crystal & symmetry & case & experiment & theory & result \\
\hline
PBr4Cl5 & P1 & - & - & r2SCAN+rVV10 & energy of formation -0.47 eV per atom \\
Ba2HfSnO6 & Fm-3m & - & - & PBE & net moment 0.00 μB per atom \\
Cr2SiB2 & P63/mmc & no spin & - & r2SCAN & energy of formation -0.15 eV per atom \\
Au3Tl2In & P63/mmc & - & - & r2SCAN & energy of formation -0.06 eV per atom \\
uranyl chloride & R-3 & - & UO2Cl2 (Pnma): density 5.28 g/cm³ & r2SCAN+U & density 4.14 g/cm³; energy above competing phases 42 meV/atom \\
Sr5CaPb3 & P4/nmm & - & - & r2SCAN & net moment 0.00 μB per atom \\
Y3CrO6 & R3 & - & - & r2SCAN+U & density 5.26 g/cm³; energy above competing phases 116 meV/atom \\
Hf2TiCo4NiB2 & P4/mbm & - & - & r2SCAN & volume 11.8 Å³ per atom \\
CsPaO3 & Pm-3m & - & - & r2SCAN & density 7.87 g/cm³; energy above competing phases -133 meV/atom; cohesive energy 6.41 eV/atom \\
LuMgAl & Imma & - & - & r2SCAN & density 5.82 g/cm³; energy above competing phases 39 meV/atom; cohesive energy 3.47 eV/atom; states at Fermi level 0.63 per eV per atom \\
ferrous oxide & C2/c & - & - & r2SCAN+U & calculated band gap 1.51 eV \\
La2SnBr2 & R-3m & - & - & r2SCAN+rVV10 & density 5.18 g/cm³; energy above competing phases 24 meV/atom; cohesive energy 4.63 eV/atom \\